First-principles data

α-cristobalite SiO2(101) with 2.4 OSiMe3 and 2.4 OH per nm², surface Si atom (bonded to O and 2 C, and to O of the adsorbate; 1.4 Å below the adsorbate-free surface's top heavy atom) beside reacted EtCOOH (turned into C4H9O2 (with CH3 from the slab, on Si)), coverage 0.61 per nm²
functional: PBEsol ΔSCF on r2SCAN+rVV10 geometries
remark: its lab check passed, but had no case like this; one of several forms of this termination; other products may be lower
Si 2p3/2 binding energy (referenced to the vacuum level of the adsorbate-free surface, calibrated to one measured line): 106.04 eV
Si 2p3/2 relative binding energy (substrate line set to zero): -1.54 eV

Si(100)-(2×1), with one OH and one H on each dimer, and every OH on the same side of the row, surface Si atom (bonded to H and 2 Si, and to O of the adsorbate; 1.0 Å below the adsorbate-free surface's top heavy atom) beside reacted RuO4 (split into O2Ru (on Si) and 2 × O (on Si)), coverage 0.85 per nm²
functional: HSE06 ΔSCF on r2SCAN+rVV10 geometries
remark: its lab check passed, but had no case like this; other products may be lower
Si 2p3/2 binding energy (referenced to the vacuum level of the adsorbate-free surface, calibrated to one measured line): 104.72 eV
Si 2p3/2 relative binding energy (substrate line set to zero): 1.04 eV

gaseous aminotrimethylsilane (SiMe3(NH2)), Si atom (bonded to N and 3 C), single molecule in vacuum
functional: HSE06 ΔSCF on r2SCAN+rVV10 geometries
Si 2p3/2 binding energy (referenced to the vacuum level, calibrated to one measured line): 106.06 eV
Si 2p3/2 core-level shift with respect to Si bound to 4 H atoms in gaseous SiH$_4$: -1.04 eV

bare C54-TiSi2(001), Si atom (in C3H9Si; bonded to 3 C, and to Si of the surface) of reacted SiHMe3 (split into C3H9Si (on Si and Ti) and H (on Si and Ti)), coverage 0.64 per nm²
functional: PBEsol ΔSCF on r2SCAN+rVV10 geometries
remark: its lab check passed, but had no case like this; the thin slab distorts; the surface is metastable, as it has a lower form; other products may be lower
Si 2p3/2 core-level binding energy relative to E$_F$ (calibrated against one experimental peak): 100.20 eV
Si 2p3/2 relative binding energy (substrate line set to zero): 1.04 eV